r2SCAN+U gives natrochalcite-type NaNi₂H₃S₂O₁₀ a formation energy of -1.5 eV per atom.
r2SCAN predicts that TcIr in P6̄m2, no. 187 has a bulk modulus of 362 GPa.